We ran r2SCAN on trigonal AgPdTeO6 in P-31c and found that its shortest Te–O bond length is 1.94 Å, its shortest Pd–O bond length is 1.99 Å and its shortest Ag–O bond length is 2.29 Å. We ran r2SCAN on monoclinic Y2ZnO4 in C2/m and found that its shortest Zn–O bond length is 1.83 Å and its shortest Y–O bond length is 2.22 Å. When cubic ZnCr2Te4 in Fd-3m is calculated with r2SCAN+rVV10, the shortest Zn–Te bond length is 2.64 Å and the shortest Cr–Te bond length is 2.74 Å. We ran r2SCAN on Ca3AlN3 in P21/c and found that its shortest Al–N bond length is 1.88 Å and its shortest Ca–N bond length is 2.29 Å.